1. a-Al₂O₃, reaction Al-O + H2O → Al-OH + H-O of one molecule with one Al-O bond, pre-reactive complex, one site selected for low ETS: d(Al–O) = 1.72 Å, CN(attacked Al) = 4 O, CN(leaving O) = 3 Al, angles to the bond 127° and 148°: r²SCAN+rVV10 (remark: a learned potential made the glass; other bonds change too) Al–O distance (attacked atom to leaving atom) 1.69 Å, r(Al_attacked–O_molecule) 3.14 Å, O(molecule)–H(transferred) distance 0.98 Å, interatomic distance between the departing O and the migrating H 3.13 Å